DFT results

* amorphous InGaZnO4 generated with a cooling rate of 3 K/ps, O atom (neighbours Ga at 1.84 Å (which has 5 O), Zn at 2.01 Å (4 O), In at 2.13 Å (6 O), In at 2.30 Å (5 O); 3.32 Å from the defect) at an O vacancy holding one H (charge -1; as H on metal; the missing O was bonded to 2 In and 1 Ga; nearest metals Ga at 1.7 Å, In at 1.8 Å, In at 2.2 Å, Ga at 3.3 Å and Zn at 3.5 Å): LAK ΔSCF on r2SCAN geometries (remark: not checked against measurements; a learned potential made the glass; it may ionize in a larger cell; metals trap two of the electrons, and in HSE06 such forms are almost never as stable as charge +1; without the cell's charged background, about 0.2 eV higher per unit of positive charge) ΔEB(O 1s) with respect to the pristine-film O average -0.19 eV
* SiO2/4H-SiC (polar faces), O atom (bonded to 2 Si at 1.61 to 1.62 Å with an angle of 165°; 2.9 Å from the defect's centre; 2.5 Å into the amorphous SiO2 from the interface at the Si face (0001) of 4H-SiC) at a Si dangling bond (backed by three C) with added F (charge 0; 0.1 Å into the 4H-SiC from the interface at the Si face (0001) of 4H-SiC) in a stack: PBEsol ΔSCF on HSE06 geometries (remark: atoms' shifts narrowly missed their lab check; one small model of the interface) EB(O 1s, with defect) − EB(O 1s, same atom without defect) -0.17 eV, initial-state contribution to the O 1s core-level shift relative to the same atom without the defect -0.27 eV, ΔEB^final(O 1s), screening term only, vs. the same atom without the defect 0.10 eV
* TiN(111)/monoclinic HfO2(001)/TiN(111) capacitor, O atom (bonded to 2 Hf at 1.99 to 2.00 Å and 1 Ti at 2.04 Å; 2.1 Å into the monoclinic HfO2(001) from the electrode's outer plane) in a stack: PBEsol ΔSCF on r2SCAN geometries (remark: atoms' shifts narrowly missed their lab check; one small model of the interface; the shift's zero is unsure by a few tenths of an eV) O 1s XPS chemical shift referenced to the average binding energy of sites 3 to 5.5 Å from the metal in monoclinic HfO2(001) -0.42 eV, O 1s binding energy shift due to initial-state effects, relative to the line averaged over the region of monoclinic HfO2(001) lying 3 to 5.5 Å from the metal -0.15 eV, core-hole screening contribution to the O 1s binding-energy shift, referenced to the mean line in monoclinic HfO2(001) between 3 and 5.5 Å from the metal -0.27 eV
* OH-terminated α-cristobalite SiO2(101) bearing 4.9 single Si–OH groups per square nanometer, O atom (in Br2HHfO; bonded to H and Hf; donating an H bond to O) of the adsorbed product of the step O-HfBr3* + H2O → O-HfBr2(OH)* + HBr (earlier: HfBr4 binds at O-H and loses Br as HBr), surface coverage 0.61 nm⁻²: HSE06 ΔSCF on r2SCAN+rVV10 geometries (remark: not checked against measurements; the product may have lower forms) O 1s core-level shift with respect to O bound to 2 H atoms in gaseous H2O -2.97 eV
* bilayer of a-La2O3 on top of a-HfO2, O atom (bonded to 2 Hf at 2.05 to 2.09 Å and 2 La at 2.47 to 3.07 Å; 0.4 Å into the amorphous HfO2 from the interface) in a stack: HSE06 ΔSCF (remark: atoms' shifts narrowly missed their lab check; one small model of the interface; includes this model's interface dipole) EB − ⟨EB⟩ for O 1s (average taken inside the amorphous La2O3) 1.08 eV
* bilayer of a-Al2O3 on top of a-SiO2, O atom (bonded to 1 Si at 1.61 Å and 1 Al at 1.72 Å with an angle of 122°; 4.0 Å from the defect's centre; 0.8 Å into the amorphous SiO2 from the interface) at interstitial H (charge -1; 0.3 Å into the amorphous SiO2 from the interface) in a stack: r2SCAN ΔSCF on HSE06 geometries (remark: atoms' shifts narrowly missed their lab check; one small model of the interface; includes a wider rearrangement of the stack; atoms move off their sites; not converged with the cell's size) EB(O 1s, with defect) − EB(O 1s, same atom without defect) -1.34 eV
* a-In–Ga–Zn–O with cation ratio In:Ga:Zn = 1:3:2, O atom (neighbours Ga at 1.88 Å (which has 4 O), Ga at 1.90 Å (4 O), Ga at 1.99 Å (5 O); 3.3 Å from the defect) at an O vacancy (charge +2; the missing O was bonded to 1 In, 1 Ga and 1 Zn; nearest metals Zn at 2.4 Å, In at 2.5 Å, Ga at 2.8 Å, Zn at 3.1 Å and Zn at 3.3 Å): HSE06 ΔSCF on r2SCAN geometries (remark: not checked against measurements; a learned potential made the glass; without the cell's charged background, about 0.2 eV higher per unit of positive charge) ΔEB(O 1s) with respect to the pristine-film O average 0.45 eV
* MgO (magnesia), Ge_Mg center, charge +2, atom: O with 1 Ge at 1.94 Å and 5 Mg at 2.14 to 2.33 Å, 1.9 Å from the defect: PBEsol ΔSCF on r2SCAN geometries (remark: such values missed their lab check) O 1s core-level shift relative to the perfect crystal 1.49 eV
* SiO2 on Si(001) (model 3), O atom (bonded to 2 Si at 1.60 Å with an angle of 163°; 5.5 Å from the defect's centre; 3.6 Å into the amorphous SiO2 from the interface) at interstitial H (charge +1; 4.8 Å into the amorphous SiO2 from the interface) in a stack: r2SCAN ΔSCF on HSE06 geometries (remark: atoms' shifts narrowly missed their lab check; one small model of the interface) O 1s core-level shift with respect to the mean binding energy in the interior of a-SiO2 without the defect 0.54 eV
* amorphous In-Ga oxide (In:Ga = 1:2), random atom, defect-free: LAK ΔSCF on r2SCAN geometries (remark: not checked against measurements; a learned potential made the glass) O 1s core-level shift (CLS) from the mean O 1s binding energy of the defect-free film, averaged over the 5 sites with 2 In and 1 Ga nearest neighbours -0.16 eV, O 1s core-level shift (CLS) from the mean O 1s binding energy of the defect-free film, averaged over the 4 sites with 2 In and 2 Ga nearest neighbours -0.13 eV, O 1s core-level shift (CLS) from the mean O 1s binding energy of the defect-free film, averaged over the 3 sites with 1 In and 2 Ga nearest neighbours -0.09 eV
* a-In–Ga–Zn–O with cation ratio In:Ga:Zn = 3:1:2, O atom (neighbours Zn at 1.85 Å (which has 4 O), In at 2.05 Å (4 O), In at 2.14 Å (6 O); 3.28 Å from the defect) at an O vacancy holding one H (charge +1; as H on metal; the missing O was bonded to 2 In and 1 Ga; nearest metals In at 2.0 Å, In at 2.4 Å, Ga at 2.4 Å, Ga at 3.2 Å and Zn at 3.5 Å): LAK ΔSCF on r2SCAN geometries (remark: not checked against measurements; a learned potential made the glass; without the cell's charged background, about 0.2 eV higher per unit of positive charge) ΔEB(O 1s) with respect to the pristine-film O average -0.46 eV
* monoclinic HfO2 in P21/c, Na on Hf's site, charge -3, atom: O with 2 Hf at 1.94 to 2.02 Å and 1 Na at 2.21 Å, 2.2 Å from the defect: PBEsol ΔSCF on r2SCAN geometries (remark: such values missed their lab check) O 1s XPS chemical shift vs. the equivalent site in the defect-free crystal -1.39 eV, O 1s BE shift referenced to the mean over O sites in the pristine host -1.63 eV
* o-Hf0.5Zr0.5O2(100) on a-SiO2, O atom (bonded to 2 Hf at 2.11 to 2.23 Å and 2 Zr at 2.13 to 2.22 Å; 2.4 Å from the defect's centre; 5.0 Å into the orthorhombic Hf0.5Zr0.5O2 from the interface) at an O vacancy (charge -2; 5.7 Å into the orthorhombic Hf0.5Zr0.5O2 from the interface) in a stack: r2SCAN ΔSCF on HSE06 geometries (remark: atoms' shifts narrowly missed their lab check; one small model of the interface; the alloy is an ordered stand-in) EB(O 1s, with defect) − EB(O 1s, same atom without defect) -0.24 eV
* bare CoSi2(111), ending in a Si-Co-Si trilayer, O atom (bonded to C; one of 5 alike) of intact adsorbed Mo(CO)6, coverage 0.91 per nm²: PBEsol ΔSCF on r2SCAN+rVV10 geometries (remark: not checked against measurements; at best metastable, as a reacted form is lower) O 1s binding energy plus the adsorbate-free surface's work function, minus the 1s binding energy of O bonded to C in gaseous hexacarbonylmolybdenum -1.30 eV
* bare h-La2O3(0001), surface O atom (bonded to La, and to Mo of the adsorbate; 1.8 Å above the adsorbate-free surface's top heavy atom) beside the adsorbed product of the step MoO2Cl2 → MoO2Cl* + Cl*, surface coverage 0.83 nm⁻²: HSE06 ΔSCF on r2SCAN+rVV10 geometries (remark: its lab check passed, but had no case like this; the substrate's O line converged slowly; the product may have lower forms; a little less sure, as it converged slowly) O 1s CLS relative to the substrate component 1.28 eV
* SiO2 on the (110) surface of Si0.75Ge0.25 constrained in plane to the silicon lattice, O atom (bonded to 2 Si at 1.62 to 1.64 Å with an angle of 151°; 0.5 Å into the amorphous SiO2 from the interface) in a stack: PBEsol ΔSCF on HSE06 geometries (remark: atoms' shifts narrowly missed their lab check; one small model of the interface) EB − ⟨EB⟩ for O 1s (average taken inside the amorphous SiO2) -0.98 eV, initial-state shift ΔEB of the O 1s level relative to its mean in the interior of the amorphous SiO2 0.06 eV, final-state term of ΔEB(O 1s) relative to the mean line inside the a-SiO2 -1.04 eV